Computed values

Calculations on a free-standing ZrO2 slab (parent phase: polar orthorhombic Pca21, orientation: (011), cation layers: 16) (bulk P ∥ c, clean slab, +/− faces set by P as cut) with r2SCAN+rVV10 (remark: not checked against measurements; the film left that phase as it relaxed, and what it became depends on the search) yield an effective coordination number in cation layer 13 (counted from the polarization's positive face) of 6.4, an effective coordination number in cation layer 14 (counted from the polarization's positive face) of 6.2, an effective coordination number in cation layer 15 (counted from the polarization's positive face) of 6.5 and an effective coordination number in cation layer 16 (counted from the polarization's positive face) of 5.6.